* a-InGaZnO (In:Ga:Zn = 1:4:1), O atom (bonded to 1 In and 2 Ga; to 2 In and 2 Ga without the defect; 2.84 Å from the defect) at interstitial H (charge -1; as a hydroxyl; nearest metals Ga at 2.4 Å, Ga at 2.5 Å, In at 2.5 Å, Ga at 3.3 Å and Ga at 3.5 Å): HSE06 on r²SCAN geometries (remark: such values missed their lab check; a learned potential made the glass; the structure isn't a minimum in HSE06; metals trap two of the electrons, and in HSE06 such forms are almost never as stable as charge +1; includes a lasting rearrangement of the glass) quadrupole coupling C_Q of ¹⁷O 6.35 MHz
* SnF4(001), ligand transfer F* + AlCl(CH3)2 → Cl* + AlF(CH3)2, which hands Cl to a top Sn atom (originally bonded to 6 F), 1.65 nm² cell: transition-state theory on r²SCAN+rVV10 (remark: this method missed its lab check on barriers; a higher saddle may lie on the way; the products lie above the transition state) log10 of the rate constant of crossing the barrier in s⁻¹ (from the adsorbed state, 150 °C) 9.1, log10 of the rate constant of crossing the barrier in s⁻¹ (from the adsorbed state, 250 °C) 9.8, log10 of the rate constant of crossing the barrier in s⁻¹ (from the adsorbed state, 350 °C) 10.2
* m-hafnium(IV) oxide, C-Mg pair (C_O–Mg_Hf), charge -2, on the O site with 3 Hf at 2.04 to 2.14 Å, atom: C with 1 O at 1.59 Å and 3 Hf at 2.15 to 2.33 Å, part of the defect: r²SCAN ΔSCF (remark: such values missed their lab check) core-level C 1s binding-energy shift (relative to interstitial C at charge +4) -10.14 eV, initial-state part of the C 1s shift (relative to interstitial C at charge +4) -8.82 eV, final-state (screening) part of the C 1s shift (relative to interstitial C at charge +4) -1.32 eV
* reaction Zr(CH3CH(CH2)CH3)F3* + H* → ZrF3* + CH3CH(CH3)CH3* on Al-terminated D023-ZrAl3(110): rev-vdW-DF2 (remark: this method puts whole depositions too far uphill) reaction energy (each species adsorbed separately) 0.32 eV
* the a fault with a vector of about [0.65 -0.62 0.57], which began as the antiphase boundary on (2 3 1) with displacement vector 1/2[1 -1 1] in CsCl-type OsAl: r2SCAN meta-GGA (remark: not checked against measurements; it slid to another displacement vector as it relaxed) antiphase boundary energy 0.501 J/m²
* Al-substituted Si3Ge (P-4m2, 0.521% of Si atoms replaced, dopant density 1.9×10²⁰ cm⁻³), long-range-ordered alloy, q = 0 dopant with periodic images, nearest neighbors 2 Si and 2 Ge, r2SCAN lattice of the undoped host, site point group mm2, no SOC: r2SCAN meta-GGA (remark: the same calculation in HSE06 missed its lab check; another form is close in energy, and other methods may prefer it) optical effective mass (undoped host with as many holes in rigid bands) 0.315 m_e, unscreened plasma energy (undoped host with as many holes in rigid bands) 0.908 eV
* Al(N(CH3)2)2F adsorbed on Al/Ru-terminated RuAl(110): optB88-vdW//rev-vdW-DF2 (remark: the same calculation in rev-vdW-DF2 missed its lab check) adsorption energy (negative if bound) -2.90 eV, formation energy (against Al(s), CH4(g), NH3(g), HF(g) and H2(g)) -1.27 eV
* zirconium(IV) silicate (ZrSiO4) (I41/amd, no. 141), N dopant on an O site (N_O), spin magnetic moments of 1 and 2 μB in charge states +4 and +3, respectively: DD-r²SCAN (remark: it has rearranged away from the named sites; the same atoms are lower as another defect; one charge is never the lowest (negative U); one vibration describes it poorly; from an extrapolated curve; such values missed their lab check) Huang Rhys factor (charge +4, from the geometry of charge +3) 64
* a-InGaZnO (In:Ga:Zn = 3:1:1), In atom (neighbours O at 2.10, 2.19, 2.21 and 2.24 Å; H at 1.74 Å; nearest metal In at 3.33 Å; 1.74 Å from the defect) at an O vacancy holding two H (charge 0; as two H on metals; the missing O was bonded to 1 In and 2 Ga; nearest metals Ga at 2.0 Å, Ga at 2.2 Å, In at 2.7 Å, In at 3.4 Å and In at 3.6 Å): r²SCAN ΔSCF (remark: not checked against measurements; a learned potential made the glass) core-level In 3d binding-energy shift (relative to its element's mean in the defect-free film) -0.47 eV
* burnt lime (CaO) (Fm-3m, no. 225), [110] tensile deformation with full transverse and shear relaxation: r2SCAN meta-GGA (remark: past the first instability in r2SCAN) lowest phonon frequency (over a small supercell's wavevectors without the translations, negative if imaginary, at 17.5% tensile strain) -3.16 THz, lowest phonon frequency (over a small supercell's wavevectors without the translations, negative if imaginary, at 20% tensile strain) -4.40 THz, lowest phonon frequency (over a small supercell's wavevectors without the translations, negative if imaginary, at 22.5% tensile strain) -5.29 THz
* adsorbed SiH2I2 on the Si-terminated CoSi2(111) slab with a preadsorbed iPr-dad coverage of 0.7 nm⁻², 1.49 nm² cell, iPr-dad: 1,4-diisopropyl-1,4-diazabutadiene: optB88-vdW//rev-vdW-DF2 (remark: the same calculation in rev-vdW-DF2 missed its lab check on clean surfaces; the clean surface's cell may differ in width) change in adsorption energy from the clean surface (positive if weaker) -0.18 eV
* borosilicate glass with four B to 15 Si (modelled as Si30B8O72), one triplet O2 molecule, at one cell's bottleneck, in a ring of 6 Si, 2 B and 8 O atoms, centred 2.21 Å from the nearest atom of the undisturbed glass, closest contact O to O 2.47 Å: r²SCAN+rVV10 (remark: not checked against measurements; the glass is a bond-switching model; the search can miss sites where the gas takes an electron or reacts) barrier to permeation (highest point of the easiest path through the glass, relative to the free gas) 0.48 eV, barrier to diffusion (highest point of the easiest path through the glass, relative to the lowest site) 0.77 eV, zero-point correction to the barrier to permeation 0.04 eV
* Ga-Zn-O in the amorphous phase (Ga:Zn at. ratio 2:1), O atom (of a hydroxyl; neighbours Ga at 1.86 Å (which has 3 O), Zn at 2.05 Å (4 O); H at 1.005 Å; 1.01 Å from the defect) at an O vacancy holding two H (charge +2; as one H on metal and a hydroxyl; the missing O was bonded to 2 Ga and 2 Zn; nearest metals Ga at 1.7 Å, Ga at 2.3 Å, Zn at 2.4 Å, Zn at 2.5 Å and Ga at 3.5 Å): HSE06 ΔSCF on r²SCAN geometries (remark: a learned potential made the glass; without the cell's charged background, about 0.2 eV higher per unit of positive charge) core-level O 1s binding-energy shift (relative to its element's mean in the defect-free film) 0.66 eV
* Hf(CH3O)(MeCp)(CH3) adsorbed on Hf/N-terminated HfN(100): optB88-vdW//rev-vdW-DF2 (remark: the same calculation in rev-vdW-DF2 missed its lab check) formation energy (against Hf(s), CH4(g), H2O(g) and H2(g)) 3.22 eV
* amorphous In-Zn oxide (In:Zn = 2:1), O atom (bonded to 4 Zn; 3.96 Å from the defect) at interstitial H (charge +1; as a hydroxyl; nearest metals Zn at 2.4 Å, In at 2.6 Å, In at 2.7 Å, In at 2.7 Å and Zn at 3.0 Å): r2SCAN meta-GGA (remark: not checked against measurements; a learned potential made the glass; includes a lasting rearrangement of the glass; without the cell's charged background, about 0.2 eV higher per unit of positive charge; with the core hole its sign may differ) initial-state O 1s binding-energy shift (relative to its element's mean in the defect-free film) -0.35 eV, initial-state O 1s binding-energy shift (relative to the same atom without the defect) -0.20 eV
* Si(100)-(2×1), with one NH2 and one H on each dimer, and every NH2 on the same side of the row, band of the Hf-Cl stretch of Cl bonded to Hf (the lower in wavenumber of 2 such; one mode per cell) at the reacting site after the step N-H* + HfCl4 → N-HfCl3* + HCl, 1.2 nm² cell: rev-vdW-DF2 (remark: not checked against measurements; the product may have lower forms; less sure, as it couples to atoms that were held) infrared intensity (per cell, field normal to the surface) 0.1 km/mol